formula, space group, functional, calculated min. direct gap [eV], calculated E_g (with SOC) [eV]
Mg2HgZnS4, "I-42m, #121", hybrid DFT (HSE06), 2.80, 2.78